Calculated properties

| Formula | Symmetry | Method | Remark | Result |
|---|---|---|---|---|
| Co2CuAl4 | R-3m, rhombohedral | LDA | - | calculated band-gap energy 0.00 eV |
| PbAuBiSe3 | P2_1/m, monoclinic | PBEsol | doubtful | a-axis lattice constant 8.360 angstrom; unit cell dimension b 4.221 angstrom; c-axis length 9.301 angstrom |
| CsKHgPb | Ama2, orthorhombic | PBEsol | without LO-TO splitting | highest Γ-point phonon frequency 136 cm⁻¹ |
| CdZn3Se4 | P-4m2, tetragonal | PET-OMat-S (machine-learned potential) | - | mean atomic volume 25.1 Å³/atom |